First-principles data

PbVO3Cl [Pnma], (101) surface, ending in Cl over Pb, Cl, O and Pb | r2SCAN+rVV10 | filled surface states above valence top: 0.45 eV | tensile surface stress averaged over directions: 0.2 N/m
trigonal Ca$_{2}$VO$_{3}$ [P-3m1], (10-10) slab, CaO termination above VO | r2SCAN+U | filled surface states above valence top: 0.42 eV | empty surface states below conduction bottom: 1.24 eV | tensile surface stress averaged over directions: 0.1 N/m
orthorhombic LaYO$_{3}$ (lanthanum yttriate) [Ibca], (111) slab, 2 O termination above O | r²SCAN | filled surface states above valence top: 0.43 eV | empty surface states below conduction bottom: 0.48 eV | tensile surface stress averaged over directions: 0.7 N/m
monoclinic Mg$_{3}$PtO$_{2}$(BO$_{3}$)$_{2}$ [C2/m], (111) slab, O termination above half a plane of Mg$_{2}$B$_{2}$, 2 O, O and MgPt | r²SCAN | filled surface states above valence top: 0.47 eV | empty surface states below conduction bottom: 1.19 eV | tensile surface stress averaged over directions: 0.1 N/m
cubic Sr$_{2}$NiTeO$_{6}$ [Fm-3m], (100) slab, half a plane of Sr$_{2}$O$_{2}$ termination above NiTeO$_{4}$, Sr$_{2}$O$_{2}$ and NiTeO$_{4}$ | r2SCAN+U | filled surface states above valence top: 0.22 eV | empty surface states below conduction bottom: 0.21 eV | tensile surface stress averaged over directions: 1.5 N/m
monoclinic LaBiO$_{4}$ [C2/c], (010) slab, 2 O termination above La | r²SCAN | filled surface states above valence top: 0.26 eV | tensile surface stress averaged over directions: 1.1 N/m
hexagonal Cs$_{2}$NaC$_{6}$N$_{9}$ [P6$_{3}$/m], (21-30) slab, 0.5 N (out of NaN) termination above C, 2 N (out of CN$_{2}$), C, half a plane of N, Cs, C (out of CN$_{2}$), N, NaN$_{0.5}$ (out of NaN) and N | r²SCAN | filled surface states above valence top: 0.77 eV | tensile surface stress averaged over directions: -0.1 N/m
rhombohedral BaAl$_{2}$O(BO$_{3}$)$_{2}$ [R32], (01-12) slab, B termination above O | r²SCAN | filled surface states above valence top: 0.77 eV | empty surface states below conduction bottom: 0.91 eV | tensile surface stress averaged over directions: 0.1 N/m